CoCu(10-10) surface in P6_3/mmc, film 4.3 angstroms in thickness | MEAM (force field) | specific surface energy: 1.55 J/m²
LiCrSSe(11-20) surface in R3m, film 5.4 angstroms in thickness | DFT-PBE | specific surface energy: 0.83 J/m²
ilmenite cadmium metatitanate(10-11) surface, film 8.7 angstroms in thickness | MACE-MPA-0+D3(BJ) (machine-learned potential) | specific surface energy: 1.28 J/m²
Be3CdS2Te2(11-20) surface in R3m, film 9.8 angstroms in thickness | DFT-PBE | specific surface energy: 0.21 J/m²
W3Ge2Si4(001) surface in C2/m, film 13.7 angstroms in thickness | SevenNet-l3i5 (machine-learned potential) | specific surface energy: 1.53 J/m²
niobium monohydride(001) surface in I4/mmm, film 7.9 angstroms in thickness | PET-MAD-S 1.6 (machine-learned potential) | specific surface energy: 2.61 J/m²
FeB-type hafnium monosilicide(100) surface, film 6.8 angstroms in thickness | DFT (LDA) (remark: doubtful: it includes the strain energy of another functional's geometry) | specific surface energy: 2.85 J/m²
OsRuB4(110) surface in Pmm2, film 9.7 angstroms in thickness | DFT-r2SCAN | specific surface energy: 2.17 J/m²
hafnium(IV) oxide(100) surface in P4_2/nmc, film 10.8 angstroms in thickness | rev-vdW-DF2 (remark: doubtful: it includes the strain energy of another functional's geometry) | specific surface energy: 1.40 J/m²
Mg2CdO3(110) surface in I4/mmm, film 8.9 angstroms in thickness | DFT-PBEsol | specific surface energy: 0.65 J/m²
dicalcium stannate(100) surface in Pbam, film 8.6 angstroms in thickness | rigid-ion Morse (force field) | specific surface energy: 1.70 J/m²
molybdenum(001) surface in Im-3m, film 9.5 angstroms in thickness | optB88-vdW (remark: doubtful: it includes the strain energy of another functional's geometry) | specific surface energy: 3.28 J/m²; vs observed: Mo (Im-3m): mean surface energy = 1.96 J/m² (at melting point)
RuCoSi2(110) surface in P4/mmm, film 6.2 angstroms in thickness | DFT-PBE | specific surface energy: 1.16 J/m²
fcc gold(001) surface, film 10.2 angstroms in thickness | DFT-PBEsol | specific surface energy: 1.18 J/m²; vs observed: Au (Fm-3m): mean surface energy = 1.41 J/m² (at melting point, in vacuum, zero creep)
MgZnO2 in Cmmm, (100) surface, 3.9 Å film | SevenNet-l3i5 (machine-learned potential) | specific surface energy: 2.57 J/m²
Ba2PtH6(110) surface in Cmce, film 10.9 angstroms in thickness | DFT-PBEsol | specific surface energy: 0.56 J/m²
NbAl12(001) surface in Im-3, film 11.4 angstroms in thickness | DFT-PBE (remark: doubtful: it includes the strain energy of another functional's geometry) | specific surface energy: 1.03 J/m²
PbSn4Se5(100) surface in I4/mmm, film 6.5 angstroms in thickness | MACE-MPA-0 (machine-learned potential) | specific surface energy: 0.41 J/m²
NbP in I41md, (110) surface, 7.0 Å film | DFT (LDA) | specific surface energy: 2.65 J/m²
AlBN2 in Pmc21, (010) surface, 20.1 Å film | DFT-PBEsol (remark: doubtful: it includes the strain energy of another functional's geometry) | specific surface energy: 2.92 J/m²
InGa4P5(010) surface in Cm, film 3.9 angstroms in thickness | DFT (LDA) (remark: doubtful: it includes the strain energy of another functional's geometry) | specific surface energy: 0.75 J/m²
Ta2C in Fd-3m, (001) surface, 6.6 Å film | optB88-vdW (remark: doubtful: it includes the strain energy of another functional's geometry) | specific surface energy: 2.59 J/m²
PdPt(100) surface in P4/nmm, film 4.1 angstroms in thickness | DFT (LDA) | specific surface energy: 2.43 J/m²
Pd2GeSi(100) surface in Pmma, film 7.3 angstroms in thickness | DFT-PBEsol (remark: doubtful: it includes the strain energy of another functional's geometry) | specific surface energy: 1.03 J/m²
AgCuIn4 in I422, (100) surface, 10.3 Å film | PET-OMAD-S (machine-learned potential) | specific surface energy: 0.67 J/m²
nickel(001) surface in Fm-3m, film 8.8 angstroms in thickness | DFT-PBE | specific surface energy: 2.25 J/m²; vs observed: Ni (Fm-3m): mean surface energy = 1.94 J/m² (at melting point, in vacuum, zero creep)
B1 lithium fluoride(110) surface, film 15.6 angstroms in thickness | DFT-PBE (remark: doubtful: it includes the strain energy of another functional's geometry) | specific surface energy: 0.75 J/m²; vs observed: LiF (Fm-3m): surface energy = 0.34 J/m² (single crystal, solid-vapour)
O3-potassium chromium disulfide(11-20) surface, film 3.6 angstroms in thickness | DFT (LDA) (remark: doubtful: it includes the strain energy of another functional's geometry) | specific surface energy: 0.55 J/m²
BaCo2As2(101) surface in I4/mmm, film 7.4 angstroms in thickness | DFT-PBEsol | specific surface energy: 0.99 J/m²
AlGaN2 in P3m1, (11-20) surface, 7.9 Å film | PET-MAD-S 1.6 (machine-learned potential) | specific surface energy: 2.18 J/m²
Sc2InN3(10-10) surface in P-3m1, film 11.1 angstroms in thickness | DFT-r2SCAN | specific surface energy: 3.05 J/m²
cesium strontium bromide(001) surface in Pnma, film 16.2 angstroms in thickness | DFT-PBEsol | specific surface energy: 0.22 J/m²